{"formula": "bixbyite Y2O3", "case": "Pt(Y), substituting at Wyckoff site 24d with 6 O around it at a mean 2.28 Å, best-case growth environment for doping, Pt and Y chemical potentials 0 and -7.67 eV versus their elemental reservoirs", "xc": "r2SCAN with HSE06 band edges", "remark": "not checked against measurements", "formation energy at the VBM for charge state +3 [eV]": -1.86, "formation energy at the VBM for charge state +2 [eV]": -1.47, "formation energy at the VBM for charge state +1 [eV]": -0.27, "formation energy at the VBM for charge state 0 [eV]": 2.32, "formation energy at the VBM for charge state -1 [eV]": 4.96, "formation energy at the VBM for charge state -2 [eV]": 8.94}